tetragonal Mg<sub>2</sub>Rh<sub>4</sub>GaSn [P4/mmm]
functional: DFT-r2SCAN
energy below which phonons contribute half of the electrical resistivity at 77 K: 17 meV

D0a Cu<sub>3</sub>Al
functional: DFT-r2SCAN
energy below which phonons contribute half of the electrical resistivity at 77 K: 16 meV

monoclinic TaW [Cm]
functional: PBEsol + spin-orbit coupling
energy below which phonons contribute half of the electrical resistivity at 77 K: 17 meV

Mg3Ru2 [P4132]
functional: DFT-r2SCAN
energy below which phonons contribute half of the electrical resistivity at 77 K: 18 meV

orthorhombic platinum monosilicide (PtSi) [Cmcm]
functional: DFT-r2SCAN
energy below which phonons contribute half of the electrical resistivity at 77 K: 9.2 meV

tetragonal ZrIn<sub>2</sub> [I4<sub>1</sub>/amd]
functional: DFT-r2SCAN
energy below which phonons contribute half of the electrical resistivity at 77 K: 13 meV

rhombohedral In<sub>2</sub>Ti<sub>5</sub>N<sub>3</sub> [R-3m]
functional: DFT-r2SCAN
energy below which phonons contribute half of the electrical resistivity at 77 K: 24 meV

NiAs-type PtSn [P6<sub>3</sub>/mmc]
functional: DFT-r2SCAN
energy below which phonons contribute half of the electrical resistivity at 77 K: 8.4 meV